First-principles data

formula, system, method, remark, SAM formation energy per molecule vs the unfunctionalized surface and gas-phase precursor (negative if exothermic) [eV], substrate workfunction (WF) before SAM deposition [eV]
bare Cu(111), "ordered monolayer of the phosphonic acid C11H25O3P (R-PO(OH)2 → RPO3H* + ½ H2, R = undecyl), 4.55 molecules per nm², 1 per cell", BEEF-vdW on rev-vdW-DF2 geometries, not checked against measurements, -1.42, 4.98